First-principles data

InAlP$_{2}$(001) covered by HfPd$_{3}$ by r2SCAN with HSE06 band edges (remark: this method failed its lab check) → electron injection barrier 1.23 eV, hole injection barrier 1.00 eV
Na(110)/baddeleyite-type HfO$_{2}$(001) by r2SCAN+rVV10 (remark: this method failed a lab check: a work of adhesion's change between two substrates) → W$_{sep}$ 0.90 J m-2, W$_{adh}$ (upper limit 2 × metal surface energy) 0.53 J m-2, equilibrium wetting angle θ$_{eq}$ 0 °